MnPt5Ni6 in Cmmm, #65
functional: PBEsol
a: 3.746 angstrom
unit-cell parameter b: 11.23 angstrom
length of lattice vector c: 7.195 angstrom
calculated density: 15.18 g cm⁻³
nearest-neighbor distance averaged over all atoms: 2.570 angstrom
separation of the closest pair of atoms: 2.545 angstrom

Hg4SSeTe2 in I-42m, #121
functional: r2SCAN
a: 6.329 angstrom
length of lattice vector c: 12.58 angstrom